Calculated properties

Q: What does PBE give for a 2D form of InSbSeTe2 (in-plane εxx = εyy = +3%) (remark: doubtful)?
A: The E_vac − E_CBM is 5.10 eV.

Q: What does PBEsol+SOC give for a sheet of TiBr2 (-1.2% uniaxial strain along a shortest lattice vector)?
A: The E_vac − E_CBM is 4.11 eV.

Task: estimate the PBE0@PBE result for a 2D form of ordered In0.5Ga0.5S0.5Se0.5 (in-plane εxx = εyy = -0.5%) (remark: doubtful).
Answer: E_vac − E_CBM 3.61 eV

Task: estimate the PBE+D3(BJ) result for a sheet of AlBP2.
Answer: E_vac − E_CBM 3.64 eV

Task: estimate the PBEsol result for a 2D form of P2Se3.
Answer: E_vac − E_CBM 3.68 eV

Task: estimate the PBE result for a 2D form of VSSe (at the lattice parameters of MoSSe).
Answer: E_vac − E_CBM 5.56 eV

Q: What does HSE06@PBE give for a 2D form of BiGaSe2Te (remark: doubtful)?
A: The E_vac − E_CBM is 5.15 eV.

Task: estimate the HSEsol result for a 2D form of PtSe2 (uniaxially strained in-plane by +1%, normal to a shortest lattice vector).
Answer: E_vac − E_CBM 4.32 eV

Task: estimate the PBEsol result for a 2D form of AlNbAs2Cl2 (remark: doubtful).
Answer: E_vac − E_CBM 4.86 eV

Q: What does PBE give for a 2D form of ScSbSTe2 (remark: doubtful)?
A: The E_vac − E_CBM is 4.75 eV.

Q: What does r2SCAN give for a sheet of Sb2Te3 (-0.5% biaxial strain in its plane)?
A: The E_vac − E_CBM is 3.93 eV.

Q: What does r2SCAN give for a 2D form of ordered SnS1.5Se0.5 (remark: doubtful)?
A: The E_vac − E_CBM is 5.54 eV.